W (Im-3m), ordered alloy with Au on 1 of 16 W sites, neutral W15Au cell of symmetry Pm-3m, in tension along [100], other stresses relaxed | DFT-r2SCAN | true tensile stress (at 15% tensile strain): 22.5 GPa | true tensile stress (at 16.3% tensile strain): 22.7 GPa | true tensile stress (at 17.5% tensile strain): 22.6 GPa | true tensile stress (at 18.1% tensile strain): 21.9 GPa | true tensile stress (at 18.8% tensile strain): 20.6 GPa | true tensile stress (at 20% tensile strain): 17.7 GPa
gallium arsenide (F-43m), ordered alloy formed by replacing 1 out of every 8 Ga atoms with C, neutral Ga7CAs8 cell of symmetry F-43m, in tension along [111], other stresses relaxed | RPBE (remark: the structure may change to another form before the highest stress) | true tensile stress (at 18.4% tensile strain): 6.91 GPa | true tensile stress (at 20.9% tensile strain): 6.75 GPa